DFT results

formula & symmetry & system & method & remark & result \\
\hline
LiNbO3-type ZnSnO$_{3}$ & R3c, rhombohedral & Ca on the Sn site, 1 out of 8 & GGA-PBEsol & - & total magnetic moment per cell 2 μB; largest local spin magnetic moment μ$_{spin}$ 0.145 μB \\
ScGa$_{4}$Al$_{3}$N$_{8}$ & Cm, monoclinic & neutral Ga vacancy defect (site 4 of 4), periodic cell with 32 atoms & r2SCAN+D3(BJ) & - & total magnetic moment per cell 3 μB; largest local spin magnetic moment μ$_{spin}$ 0.575 μB \\
YScN2 & C2 & neutral Sc vacancy (site 3 of 3), 36-atom cell & BLYP & doubtful: the moment doesn't fit the electron count, so bands are partly filled on this k-mesh & total magnetic moment per cell 1.653 μB; largest local spin magnetic moment μ$_{spin}$ 0.250 μB \\
TiMn$_{2}$S$_{6}$ & P$\bar{3}$m1, trigonal & neutral Ti-on-Mn antisite, periodic cell with 36 atoms & LDA & doubtful: the moment doesn't fit the electron count, so bands are partly filled on this k-mesh & total magnetic moment per cell 20.69 μB; largest local spin magnetic moment μ$_{spin}$ 3.228 μB \\
YPt$_{2}$Ni$_{3}$ & P6/mmm, hexagonal & neutral Y-on-Pt antisite, periodic cell with 36 atoms & GGA-PBEsol & doubtful & total magnetic moment per cell 3.365 μB \\
WMoSeTe$_{3}$ & P3m1, trigonal & Sb on the W site (next to 6 Se), 12.5% Sb doping & rVV10 & doubtful & total magnetic moment per cell 0.141 μB; largest local spin magnetic moment μ$_{spin}$ 0.030 μB \\
wakefieldite (YVO$_{4}$) & - & Pt on the Y site, 1 out of 6 & r2SCAN+rVV10 & - & total magnetic moment per cell 1 μB; largest local spin magnetic moment μ$_{spin}$ 0.481 μB \\
Ta$_{2}$NbSbO$_{10}$ & Cm, monoclinic & N on the O site (site 2 of 8), 5% N doping & r²SCAN & - & total magnetic moment per cell 0.999 μB; largest local spin magnetic moment μ$_{spin}$ 0.573 μB \\